Computed values

crystal	symmetry	case	functional	remark	result
Hf3Ge2	P4/mbm	Mn replacing Hf (6-fold site), 1 of 18 replaced	DFT-r2SCAN	-	electronic density of states near the Fermi level (within about 0.4 eV) 0.573 states/eV per atom; spin polarization near E_F 0.05 %; cell spin magnetic moment 2.562 μB; maximum spin magnetic moment on a single atom 3.837 μB
orthorhombic BaSi2	-	Mn replacing Si (site 2 of 3), 1 of 16 replaced	PBEsol+SOC	-	cell spin magnetic moment 4.993 μB; maximum spin magnetic moment on a single atom 3.631 μB; maximum on-site orbital magnetic moment (absolute value) 0.012 μB
SnHf2Sb3	P-4m2	neutral Sn-site vacancy, supercell size: 24 atoms, reference: pure elements	r²SCAN-L	doubtful: it includes the strain energy of another functional's geometry	defect formation enthalpy ΔH_f -0.41 eV
SnTe2	Pa-3	-	DFT-r2SCAN	doubtful: it includes the strain energy of another functional's geometry	formation enthalpy -0.10 eV atom⁻¹
NaCsSb	I4/mmm	As replacing Sb, 1 of 10 replaced	DFT-r2SCAN	-	energy of substitution 0.17 eV
Co5Fe(010)	Cmmm	t_film = 5.3 Å	DFT-r2SCAN	-	electronic density of states near the Fermi level (within about 0.2 eV) 0.774 states/eV per atom; spin polarization near E_F -59.25 %; maximum spin magnetic moment on a single atom 2.932 μB
Zn2Cd5Se7	Cm	-	DFT-r2SCAN	-	lattice constant a 7.330 Å; lattice constant b 4.232 Å; lattice parameter c 24.53 Å
AlGaInTe4	I-4	-	DFT-PBEsol	-	volume 32.3 Å³ per atom
CrAsS4	C2/m	-	r²SCAN+rVV10	-	formation enthalpy -0.52 eV atom⁻¹
Zn3Rh2Y	P6/mmm	Al replacing Zn, 1 of 18 replaced	N12	-	energy of substitution -0.78 eV
ZrNb2Mo	P4/mmm	(110) surface, 9.1 Å film	r²SCAN+SOC	-	surface formation energy 2.03 J/m^2
SnSiGe2(10-10)	P-3m1	10.7 Å film with H-terminated surfaces	DFT-HSE06	-	VBM depth below vacuum 4.65 eV
Ni3Co3Fe2	P-1	-	DFT-r2SCAN	-	magnetic moment 1.65 μB per atom
CsVCl6	F-43m	-	DFT-r2SCAN	-	volume 33.0 Å³ per atom
AuFr5Br4	Fmmm	Se replacing Br (site 2 of 2), 1 of 12 replaced	r²SCAN+D4	-	cell spin magnetic moment 1 μB; maximum spin magnetic moment on a single atom 0.869 μB
SrHN	Cmcm	-	DFT-r2SCAN	-	volume 15.0 Å³ per atom